{"formula": "K4NaAg3O4", "sg": "I-42m, No. 121", "xc": "GGA-PBEsol", "E_form [eV/atom]": -0.6}
{"formula": "HfIrAu2", "sg": "P4/mmm, No. 123", "xc": "PET-OMAD-S (machine-learned potential)", "E_form [eV/atom]": -0.5}
{"formula": "Si3Se4", "sg": "C2/m, No. 12", "xc": "BEEF-vdW", "remark": "doubtful: it includes the strain energy of another functional's geometry", "E_form [eV/atom]": 0.0}
{"formula": "Sr2BiSbO6", "sg": "R-3, No. 148", "xc": "r²SCAN+rVV10", "remark": "doubtful: it includes the strain energy of another functional's geometry", "E_form [eV/atom]": -2.3}
{"formula": "Y2BiSbTe6", "sg": "Pm, No. 6", "xc": "GGA-PBEsol", "E_form [eV/atom]": -0.7}
{"formula": "HfO2", "sg": "Pmn2_1, No. 31", "xc": "MS1", "E_form [eV/atom]": -3.6, "measured": "HfO2 (phase not stated): formation enthalpy = -1140 kJ/mol (293 K)"}
{"formula": "MgAgSeSO6", "sg": "Cm", "xc": "HSE06", "E_form [eV/atom]": -1.1}
{"formula": "Ta3ZrN4", "sg": "P-6m2, No. 187", "xc": "rev-vdW-DF2", "E_form [eV/atom]": -1.4}
{"formula": "Pb2Cd2S3Te", "sg": "R3m, No. 160", "xc": "revTPSS", "remark": "doubtful: it includes the strain energy of another functional's geometry", "E_form [eV/atom]": -0.4}
{"formula": "Pt2Zn4AlSi", "sg": "P-6m2, No. 187", "xc": "r²SCAN+SOC", "E_form [eV/atom]": -0.5}
{"formula": "Sn2Ge3Se6", "sg": "C2", "xc": "rVV10", "remark": "doubtful: it includes the strain energy of another functional's geometry", "E_form [eV/atom]": -0.3}
{"formula": "Hf3Ti2SSe9", "sg": "P3m1, No. 156", "xc": "rVV10", "E_form [eV/atom]": -1.2}